r2SCAN+rVV10 with HSE06 band edges run on face-centered cubic Al(111) on wurtzite-derived Mg2PN3(100), coincidence cell 2 (remark: this method failed a lab check: a barrier's change between two metals on one substrate) finished: Ec − EF at the interface = 1.99 eV, EF − Ev at the interface = 3.16 eV
r²SCAN run on CN2Ta3 in P-62m, No. 189 finished: mass density = 14.70 g/cc, energy above the lowest-energy combination of other phases = 131 meV/atom, cohesive energy = 7.85 eV atom⁻¹, total density of states (TDOS) at EF = 0.48 per eV per atom
r²SCAN run on SiW3Zr2 in P4332, No. 212 finished: G-modulus = 83 GPa, Young's modulus = 219 GPa
r2SCAN+rVV10 run on 3C-Ag(111)/tetragonal Nb3Si(100) junction, coincidence cell 4 finished: work of separation W_sep = 2.46 J m-2, d_min (film–substrate) = 2.53 Å, contact potential difference Φ(Ag) − Φ(Nb3Si) = 0.873 eV